{"formula": "Mn1 O3 Ti1", "sg": "R3c, No. 161", "case": "at 2.5 GPa", "xc": "HSE", "calculated band gap [eV]": 3.1}
{"formula": "Ag2 Cu2 Eu1 Ge4 Na1", "sg": "C222, No. 21", "xc": "HSEsol", "remark": "doubtful", "spin polarisation near the Fermi level [%]": 1.55}
{"formula": "La3Pt3InGaSn", "sg": "Pm", "case": "-3% biaxial strain in the (100) plane", "xc": "r²SCAN", "longest distance from In to its first shell of neighbours [Å]": 3.411, "strain normal to the (100) plane [%]": 3.473}
{"formula": "Mo4 Re1 S6 Te4", "sg": "R3m, No. 160", "case": "at 2 GPa", "xc": "rev-vdW-DF2", "density of states within about 0.4 eV of the Fermi level [states/eV per atom]": 0.283}
{"formula": "SnMgSe2", "sg": "Pmc21", "xc": "r²SCAN", "volume [Å³ per atom]": 32}
{"formula": "Al4 Co1 Ni3", "sg": "Pmmm, No. 47", "case": "+2% biaxial strain in the (100) plane", "xc": "MEAM (force field)", "volume [Å³ per atom]": 12}
{"formula": "Cd2Al2Se3Te2", "sg": "P-3m1", "xc": "HSE06+D3", "lattice constant a [Å]": 4.111, "lattice constant c [Å]": 16.80, "density [g/cm³]": 5.204, "mean distance to the nearest neighbour [Å]": 2.546, "shortest distance from Al to its first shell of neighbours [Å]": 2.296, "longest distance from Al to its first shell of neighbours [Å]": 2.296}
{"formula": "As1 Sn2 Ti6", "sg": "P-62m, No. 189", "xc": "HSEsol", "volume [Å³ per atom]": 17}